DFT results

orthorhombic Ru2ZrO6 (Pbcn, #60) by DFT-r2SCAN => cell volume per atom 11.1 A^3/atom
orthorhombic Ni2ZnGeO5 (Cmcm, #63) by r²SCAN+U => cell volume per atom 10.0 A^3/atom
Cu3MgSi4O12 (P-1) by r²SCAN+U => cell volume per atom 10.8 A^3/atom
cubic Cu3CaO4 (Pm-3n, #223) by DFT-r2SCAN => cell volume per atom 10.7 A^3/atom
orthorhombic HfYLaO5 (Pbca, #61), spin polarization neglected by r²SCAN+rVV10 => cell volume per atom 14.3 A^3/atom
tetragonal WTa3TiB5O20 (I4_1md, #109) by DFT-HSE06 => cell volume per atom 8.6 A^3/atom
orthorhombic Sn3TiSb5 (Pmmm, #47) by r²SCAN+rVV10 => cell volume per atom 27.1 A^3/atom
monoclinic NbFeO2F4 (P2_1/c, #14) by r²SCAN+U+rVV10 => cell volume per atom 13.2 A^3/atom
triclinic CrCs18As14O4I10 (P1, #1) by r²SCAN+rVV10 => cell volume per atom 40.0 A^3/atom
triclinic GeV3OS4 (P-1, #2) by r²SCAN+rVV10 => cell volume per atom 16.8 A^3/atom
rhombohedral ordered Hf0.5Zr0.5SnO3 (R-3m, #166) by r²SCAN+rVV10 => cell volume per atom 13.8 A^3/atom
monoclinic Ga3NbB2 (P2/c, #13) by DFT-r2SCAN => cell volume per atom 14.7 A^3/atom
triclinic Sn2SrSe5 (P-1, #2) by DFT-r2SCAN => cell volume per atom 28.5 A^3/atom
TiBN2 (P21) by DFT-r2SCAN => cell volume per atom 8.8 A^3/atom
monoclinic TiHfSe3 (P2_1/m, #11) by r²SCAN+rVV10 => cell volume per atom 21.8 A^3/atom
monoclinic Ba2PF (C2/m, #12) by DFT-r2SCAN => cell volume per atom 29.6 A^3/atom
triclinic RhCoFeSbAs4 (P1, #1) by r²SCAN+rVV10 => cell volume per atom 16.6 A^3/atom
trigonal Mn2NbC2 (P-3, #147) by DFT-PBEsol => cell volume per atom 9.9 A^3/atom
monoclinic NbAuSe4 (P2_1/c, #14), spin polarization neglected by r²SCAN+rVV10 => cell volume per atom 22.5 A^3/atom
Ba2Sb2Te5 (P21) by DFT-r2SCAN => cell volume per atom 38.2 A^3/atom
orthorhombic V3Mg5O8 (Cmcm, #63) by r²SCAN+U => cell volume per atom 9.6 A^3/atom
tetragonal Zn2SiO3Se (I4/mmm, #139) by r²SCAN+rVV10 => cell volume per atom 16.1 A^3/atom
rhombohedral CoNiO3 (R3c, #161) by r²SCAN+U+rVV10 => cell volume per atom 8.7 A^3/atom
tetragonal In2PdSiSe6 (I4_1/amd, #141) by r²SCAN+rVV10 => cell volume per atom 24.2 A^3/atom